OH-terminated amorphous InGaZnO₄ (6.9 OH nm⁻²), reaction O-H* + Si2H6 → O-SiH3* + SiH4 (first ligand exchange), 1.16 nm² cell by r2SCAN+rVV10 (remark: one patch of a glass that a learned potential made; charges from the smooth valence density) → Bader charge of the reacting O atom at the transition state -1.49 e, Bader charge of the reacting H atom at the transition state 0.65 e